HSE06 hybrid DFT run on Sc4Cu3AgO8 in R-3m finished: volumetric mass density = 4.785 g/cm^3, average nearest-neighbor distance = 1.943 Å, lattice parameter a = 6.460 Å, c-axis length = 17.47 Å, average distance from Cu to its 2 nearest neighbors = 1.857 Å, average distance from Ag to its 2 nearest neighbors = 2.010 Å
HISS+SOC run on SiTe in Cmc21, ultrathin sheet, 2-layer finished: computed minimum direct band gap = 1.377 eV
r2SCAN meta-GGA run on MnGaGe in I4/mmm finished: net spin moment = 1.00 μB/atom; vs experiment: MnGaGe (Cu2Sb type, P4/nmm): saturation moment per atom = 0.553 μB
HSE06 hybrid DFT run on KNaPdSe2 in Cmc21, (110) surface, 7.1 Å film (remark: doubtful: it includes the strain energy of another functional's geometry) finished: surface energy per unit area = 0.74 J m-2